| Compound | Symmetry | Case | Theory | Remark | Result |
|---|---|---|---|---|---|
| orthorhombic dicobalt boride | Fddd | spins ferromagnetic | vdW-DF2 | doubtful: it includes the strain energy of another functional's geometry | heat of formation -0.05 eV per atom |
| HfCr2In | P4/mmm | - | PET-OMat-S (machine-learned potential) | not the ground state | heat of formation 0.25 eV per atom |
| monoclinic C4H14Br2CoN2O6 | P21/c | - | PBEsol | - | net spin moment 0.10 Bohr magnetons per atom |
| K2TaBr6 | Fm-3m | +2.4% uniaxial strain along [110] | HSE06 | doubtful: the cells may be in different spin or electronic states, so their differences needn't come from the stated change | volume 33.3 Å^3/atom |
| cubic radium oxide | F-43m | - | r²SCAN | - | transverse sound velocity vt of the polycrystalline aggregate 1.060 km s⁻¹; Debye temperature from elastic wave velocities 117.2 K |
| tetragonal La2CdZnAs2O2 | P-4m2 | - | MACE-MPA-0 (machine-learned potential) | - | K0 74 GPa |
| rhombohedral Ag3Pd3Sn2 | R3m | - | PBEsol | - | DOS within ~0.2 eV of EF 0.326 states/eV per atom |
| monoclinic HfSn4S8Se2 | C2/m | -1.5% biaxial strain in the (001) plane | SevenNet-l3i5+D3(BJ) (machine-learned potential) | - | strain energy 2.414 meV/atom; mean biaxial stress (tension positive) -1.176 GPa |
| trigonal carbon diselenide | P-3m1 | - | HSE12s | - | theoretical bandgap energy 0.00 eV |
| VMoBr6 | R-3 | - | HSE06 | - | net spin moment 0.62 Bohr magnetons per atom |
| monoclinic Pt2PSb2Cl | P21 | - | PET-OMat-S (machine-learned potential) | - | lowest zone-centre optic mode frequency (negative when imaginary) 23.54 cm⁻¹ |
| In3Al3As2Sb4 | P3m1 | - | r²SCAN | - | K0 54 GPa |